Calculated properties

perovskite-phase KNbO$_3$, (001) film at +2% biaxial strain, space group Amm2, pseudocubic axes a ≤ b; LDA (remark: the same calculation in r2SCAN+rVV10 missed its lab check; the cell is polar, so this may be a frozen ferroelectric's response; r2SCAN+rVV10 missed a lab check of how strain shifts anatase's soft mode); soft TO mode frequency for E ∥ a 232 cm^-1; soft-mode frequency along the b axis 232 cm^-1; soft-mode frequency along the c axis 167 cm^-1; relative weight of the soft mode in the phonon part of the permittivity (E ∥ a) 0.16; b-axis soft-mode contribution normalized to the b-axis ionic dielectric constant 0.16; fractional soft-mode contribution to ε$_{ion}$ along c 0.43
Ruddlesden-Popper Ca3Zr2O7, (001) film at 0% biaxial strain, space group Cmc21, the ideal Ruddlesden-Popper cell's axes a ≤ b; LDA (remark: the same calculation in r2SCAN+rVV10 missed its lab check; r2SCAN+rVV10 missed a lab check of how strain shifts anatase's soft mode); soft TO mode frequency for E ∥ a 96 cm^-1; soft-mode frequency along the b axis 96 cm^-1; soft-mode frequency along the c axis 86 cm^-1; relative weight of the soft mode in the phonon part of the permittivity (E ∥ a) 0.12; b-axis soft-mode contribution normalized to the b-axis ionic dielectric constant 0.12; fractional soft-mode contribution to ε$_{ion}$ along c 0.32
perovskite-phase CaTiO$_3$, stress-free, space group Pnma, pseudocubic axes a ≤ b ≤ c; LDA (remark: the same calculation in r2SCAN+rVV10 missed its lab check; the soft mode is very sensitive to the pseudopotentials); soft TO mode frequency for E ∥ a 101 cm^-1; soft-mode frequency along the b axis 98 cm^-1; soft-mode frequency along the c axis 98 cm^-1; relative weight of the soft mode in the phonon part of the permittivity (E ∥ a) 0.36; b-axis soft-mode contribution normalized to the b-axis ionic dielectric constant 0.52; fractional soft-mode contribution to ε$_{ion}$ along c 0.52
perovskite SrTiO3, (111) film clamped to the lattice of CaRuO3, space group P-1, pseudocubic axes a ≤ b ≤ c; LDA (remark: the same calculation in r2SCAN+rVV10 missed its lab check; r2SCAN+rVV10 missed a lab check of how strain shifts anatase's soft mode; omits the quantum motion that keeps real SrTiO3 non-polar); soft TO mode frequency for E ∥ a 106 cm^-1; soft-mode frequency along the b axis 106 cm^-1; soft-mode frequency along the c axis 121 cm^-1; relative weight of the soft mode in the phonon part of the permittivity (E ∥ a) 0.59; b-axis soft-mode contribution normalized to the b-axis ionic dielectric constant 0.59; fractional soft-mode contribution to ε$_{ion}$ along c 0.85
perovskite-type SrTiO$_3$ in which barium replaces 3 of the strontium atoms in 4 formula units, lowest arrangement found, (111) film clamped to the lattice of SrRuO3, space group Pm, pseudocubic axes a ≤ b ≤ c; LDA (remark: the same calculation in r2SCAN+rVV10 missed its lab check; for one orientation of the dopants; the cell is polar, so this may be a frozen ferroelectric's response; r2SCAN+rVV10 missed a lab check of how strain shifts anatase's soft mode; omits the quantum motion that keeps real SrTiO3 non-polar); soft TO mode frequency for E ∥ a 99 cm^-1; soft-mode frequency along the b axis 94 cm^-1; soft-mode frequency along the c axis 94 cm^-1; relative weight of the soft mode in the phonon part of the permittivity (E ∥ a) 0.74; b-axis soft-mode contribution normalized to the b-axis ionic dielectric constant 0.16; fractional soft-mode contribution to ε$_{ion}$ along c 0.16
Ruddlesden–Popper (RP) compound Sr$_5$Ti$_4$O$_{13}$, (001) film at +2% biaxial strain, space group Cmc21, the ideal Ruddlesden-Popper cell's axes a ≤ b; PBEsol (remark: the same calculation in r2SCAN+rVV10 missed its lab check; the cell is polar, so this may be a frozen ferroelectric's response; r2SCAN+rVV10 missed a lab check of how strain shifts anatase's soft mode); soft TO mode frequency for E ∥ a 60 cm^-1; soft-mode frequency along the b axis 60 cm^-1; soft-mode frequency along the c axis 164 cm^-1; relative weight of the soft mode in the phonon part of the permittivity (E ∥ a) 0.11; b-axis soft-mode contribution normalized to the b-axis ionic dielectric constant 0.11; fractional soft-mode contribution to ε$_{ion}$ along c 0.10
anatase TiO$_2$ with 5 Ti replaced by Hf in a supercell of 8 formula units, one quasi-random cell, stress-free, space group P2, the ideal anatase cell's axes a ≤ b; PBEsol (remark: the same calculation in r2SCAN+rVV10 missed its lab check); soft TO mode frequency for E ∥ a 242 cm^-1; soft-mode frequency along the b axis 242 cm^-1; soft-mode frequency along the c axis 301 cm^-1; relative weight of the soft mode in the phonon part of the permittivity (E ∥ a) 0.15; b-axis soft-mode contribution normalized to the b-axis ionic dielectric constant 0.15; fractional soft-mode contribution to ε$_{ion}$ along c 0.45
perovskite SrTiO3 with 1 La for Sr and 1 Al for Ti in 4 formula units, lowest arrangement found, (111) film at 0% biaxial strain, space group P1, pseudocubic axes a ≤ b ≤ c; r2SCAN+rVV10 (remark: this method missed its lab check; functionals disagree on how polar it is; for one orientation of the dopants; r2SCAN+rVV10 missed a lab check of how strain shifts anatase's soft mode; omits the quantum motion that keeps real SrTiO3 non-polar); soft TO mode frequency for E ∥ a 88 cm^-1; soft-mode frequency along the b axis 35 cm^-1; soft-mode frequency along the c axis 169 cm^-1; relative weight of the soft mode in the phonon part of the permittivity (E ∥ a) 0.12; b-axis soft-mode contribution normalized to the b-axis ionic dielectric constant 0.24; fractional soft-mode contribution to ε$_{ion}$ along c 0.53
rutile TiO$_2$ with 1 Ti replaced by Pb and 2 O by F in a supercell of 8 formula units, lowest arrangement found, stress-free, space group Imm2, the ideal rutile cell's axes a ≤ b; PBEsol (remark: the same calculation in r2SCAN+rVV10 missed its lab check; undoped rutile TiO2 comes out much too soft); soft TO mode frequency for E ∥ a 201 cm^-1; soft-mode frequency along the b axis 201 cm^-1; soft-mode frequency along the c axis 108 cm^-1; relative weight of the soft mode in the phonon part of the permittivity (E ∥ a) 0.39; b-axis soft-mode contribution normalized to the b-axis ionic dielectric constant 0.39; fractional soft-mode contribution to ε$_{ion}$ along c 0.14
anatase-phase TiO$_2$ with 2 Ti replaced by V and 2 O replaced by N in a cell of 8 formula units, lowest arrangement found, stress-free, space group P21, the ideal anatase cell's axes a ≤ b; PBEsol (remark: the same calculation in r2SCAN+rVV10 missed its lab check; the cell is polar, so this may be a frozen ferroelectric's response); soft TO mode frequency for E ∥ a 236 cm^-1; soft-mode frequency along the b axis 236 cm^-1; soft-mode frequency along the c axis 277 cm^-1; relative weight of the soft mode in the phonon part of the permittivity (E ∥ a) 0.10; b-axis soft-mode contribution normalized to the b-axis ionic dielectric constant 0.10; fractional soft-mode contribution to ε$_{ion}$ along c 0.44
rutile polymorph of TiO$_2$, (001) film at -0.5% biaxial strain, space group P42/mnm, the ideal rutile cell's axes a ≤ b; PBEsol (remark: the same calculation in r2SCAN+rVV10 missed its lab check; its symmetry isn't settled; r2SCAN+rVV10 missed a lab check of how strain shifts anatase's soft mode; undoped rutile TiO2 comes out much too soft); soft TO mode frequency for E ∥ a 98 cm^-1; soft-mode frequency along the b axis 98 cm^-1; soft-mode frequency along the c axis 71 cm^-1; relative weight of the soft mode in the phonon part of the permittivity (E ∥ a) 0.99; b-axis soft-mode contribution normalized to the b-axis ionic dielectric constant 0.99; fractional soft-mode contribution to ε$_{ion}$ along c 1
(001)-oriented TiO$_2$/SnO$_2$ superlattice in the rutile structure, 2 and 1 cation planes in turn, stress-free, space group P21/c, the ideal rutile cell's axes a ≤ b; r2SCAN+rVV10 (remark: this method missed its lab check; the rutile cell can't hold a distortion that may lower it; undoped rutile TiO2 comes out much too soft); soft TO mode frequency for E ∥ a 198 cm^-1; soft-mode frequency along the b axis 192 cm^-1; soft-mode frequency along the c axis 232 cm^-1; relative weight of the soft mode in the phonon part of the permittivity (E ∥ a) 0.87; b-axis soft-mode contribution normalized to the b-axis ionic dielectric constant 0.89; fractional soft-mode contribution to ε$_{ion}$ along c 0.19